## tetragonal BaTiO₃ [#99], neutral Ba vacancy, under -1% of biaxial strain in the (001) plane, 40-atom cell, from the pure elements
PET-OMat-S (machine-learned potential) results
ΔE_f: 7.7 eV

## Mg4S2SeTe [P3m1], neutral Te-on-Se antisite, 32-atom cell, from the pure elements
r2SCAN results
remark: doubtful: it includes the strain energy of another functional's geometry
ΔE_f: 1.0 eV